Q: What does r2SCAN give for Nb3MoAl2C2 (P3m1)?
A: The volume is 14 Å³/atom.

Task: estimate the vdW-DF result for Ni2Pd8Ga (C2/m).
Answer: net magnetic moment 0.2 μB/atom

Q: What does r2SCAN give for trigonal ScHf3C2S2 (P3m1)?
A: The lattice constant a is 3.387 Å, the lattice constant c is 12.01 Å, the density is 9.302 g/cm³ and the mean distance to the nearest neighbour is 2.379 Å.

Task: estimate the revTPSS result for Sn2Ge3Si3 (Amm2).
Answer: formation energy 0.1 eV/atom